{"formula": "otherwise H-covered 4H-SiC(000-1) with bilayer steps", "case": "reaction AlCl3(g) → AlCl2* + Cl* (dissociative adsorption; AlCl2 goes to the Si atom and Cl to the C atom) at an atom of a step's edge and a top atom bonded to it (bare Si and bare C), 2.62 nm² cell", "xc": "r2SCAN+rVV10", "R(Al-Si) in the transition-state geometry, new bond [Å]": 2.53, "R(Cl-C) in the transition-state geometry, new bond [Å]": 2.83, "TS bond length of the Al–Cl bond that is cleaved [Å]": 2.21, "lower-bound estimate of the transition structure's imaginary frequency [cm⁻¹]": 213}